cyclo-CH$_2$CHCHCHCHCH adsorption structure on Mo(110)
functional: optB88-vdW//rev-vdW-DF2
remark: the same calculation in rev-vdW-DF2 missed its lab check
energy of formation from CH$_4$(g) and H$_2$(g): 4.15 eV

CH$_3$CC adsorbate on the Al/Sc-terminated Al$_3$Sc(111) facet
functional: RPBE//rev-vdW-DF2
remark: the same calculation in rev-vdW-DF2 missed its lab check
energy of formation from CH$_4$(g) and H$_2$(g): 4.42 eV

single O$_2$ molecule in an interstitial position in amorphous InGaZnO$_4$ cooled from the melt at 270 K/ps, void-adjacent site where it sits as triplet O$_2$ in charge state 0, neither O bonded to a metal, E$_F$ at the CBM, relative to O$_2$ gas
functional: HSE06
remark: a learned potential made the glass; not checked against measurements, and a related check on crystals missed; without dispersion; one site in one model; includes a lasting rearrangement of the glass
E$_{form}$, charge state -1: -0.20 eV
E$_{form}$, charge state -2: -1.09 eV

atomic Ni adsorbed on Al/Ni-terminated NiAl(110) precovered with 2.4 Ni(Cp) per nm², 1.64 nm² cell
functional: optB88-vdW//rev-vdW-DF2
remark: the same calculation in rev-vdW-DF2 missed its lab check on clean surfaces
formation energy referenced to solid Ni: 0.52 eV

surface-bound Ta(CH$_3$)$_3$Cl on silicon-terminated TaSi$_2$(10$\bar{1}$2)
functional: r2SCAN+rVV10//rev-vdW-DF2
remark: the same calculation in rev-vdW-DF2 missed its lab check; some starts fell apart, so it may be short-lived
E$_{form}$ using solid Ta and CH$_4$, HCl and H$_2$ gases as references: 0.75 eV

CH$_3$CH$_2$CH$_2$CH/C54-TiSi$_2$(111) (Si-terminated)
functional: optB88-vdW//rev-vdW-DF2
remark: the same calculation in rev-vdW-DF2 missed its lab check
energy of formation from CH$_4$(g) and H$_2$(g): 2.58 eV

atomic Cu adsorbed on Al-terminated θ-CuAl2(001) precovered with 4.1 CH3 per nm², cell cross-section 1.46 nm^2
functional: RPBE//rev-vdW-DF2
remark: the same calculation in rev-vdW-DF2 missed its lab check on clean surfaces; the surface itself rearranges; an adsorbed atom has sunk below the surface
formation energy referenced to solid Cu: -0.20 eV
change in adsorption energy relative to the clean surface (positive = weaker binding): -0.52 eV

NiCp adsorbed on Ni/Si-terminated NiSi(111)
functional: RPBE//rev-vdW-DF2
remark: the same calculation in rev-vdW-DF2 missed its lab check
formation energy relative to Ni(s), CH$_4$(g) and H$_2$(g): 5.37 eV

Al(acac)(CH3) adsorbed on Al/Ir-terminated IrAl(110), acac: acetylacetonate
functional: RPBE//rev-vdW-DF2
remark: the same calculation in rev-vdW-DF2 missed its lab check
E$_{form}$ using solid Al and CH$_4$, H$_2$O and H$_2$ gases as references: 4.75 eV

Rh(CH3NC(CH3)NCH2) adsorbed on Rh(111)
functional: RPBE//rev-vdW-DF2
remark: the same calculation in rev-vdW-DF2 missed its lab check
E$_{form}$ using solid Rh and CH$_4$, NH$_3$ and H$_2$ gases as references: 6.97 eV

nitrogen substituting for oxygen in amorphous indium gallium zinc oxide (In:Ga:Zn = 1:1:2), O site with d(O–Ga) = 1.92 Å, d(O–Zn) = 1.94, 2.03 Å and d(O–In) = 2.20 Å in the defect-free cell, ε$_F$ at CBM, μ = ½E(N$_2$) and ½E(O$_2$)
functional: DD-PBE0
remark: a learned potential made the glass; not checked against measurements, and a related check on crystals missed; one site in one model
E$_{form}$, charge state +1: 6.37 eV
E$_{form}$, charge state -1: 3.48 eV

W(110) with adsorbed WBr2
functional: optB88-vdW//rev-vdW-DF2
remark: the same calculation in rev-vdW-DF2 missed its lab check
formation energy relative to W(s), HBr(g) and H$_2$(g): -3.11 eV

an O vacancy in amorphous Ga2O3, mean over sites, Fermi level at the conduction band minimum, against ½O2
functional: r2SCAN
remark: a learned potential made the glass; not checked against measurements
E$_{form}$, charge state +2: 4.76 eV
E$_{form}$, charge state 0: 4.11 eV

H_i point defect near the interface of a-HfO$_2$ on a-In$_3$GaZn$_2$O$_8$, amorphous In$_3$GaZn$_2$O$_8$ layer, 6.3 Å away from interface 1, bonded to 1 oxygen when the charge is +1 and to 2 indium when it is -1, Fermi level at the top of the valence band of amorphous In$_3$GaZn$_2$O$_8$, with respect to H$_2$ molecules
functional: HISS
remark: one site in one model; its depth differs with its charge; not checked against measurements
E$_{form}$(q = -1): 3.99 eV

interstitial H near the interface of nitrided SiO2 on 4H-SiC(11-20), 3.8 Å into the amorphous SiO2 from interface 2, bonded to 1 N at charge +1, bonded to 1 Si at charge -1, Fermi level at the VBM of 4H-SiC, against H2 molecules
functional: HSE06
remark: one site in one model; its depth differs with its charge; not checked against measurements
E$_{form}$(q = +1): -1.62 eV

tmm adsorbed on Ru(10-15), tmm: trimethylenemethane
functional: RPBE//rev-vdW-DF2
remark: the same calculation in rev-vdW-DF2 missed its lab check
energy of formation from CH$_4$(g) and H$_2$(g): 3.45 eV